## clean Ge(100)-p(2×2) with buckled dimers, Cl atom (bonded to B; one of 2 alike) of intact adsorbed BCl3, coverage = 0.78/nm2
r2SCAN on r2SCAN+rVV10 geometries results
remark: partly dissociated, with a bond stretched by over 18%; at best metastable, as a reacted form is lower
Bader charge of Cl (ground state): -0.72 e
Bader charge of Cl (with the core hole, counting its charge): 0.02 e
adsorbate's gain of Bader electrons with the core hole (which overstates the charge transfer): 0.38
range of the initial-state Cl 2p3/2 shifts over the like atoms (highest less lowest): 0.15 eV